DFT results

Calculations on Sc5P4Se (I4/m) with r2SCAN yield a C11 of 213 GPa, a C12 of 50.0 GPa, a C13 of 37.2 GPa, a C33 of 231 GPa, a C44 of 58.6 GPa and a C66 of 71.8 GPa.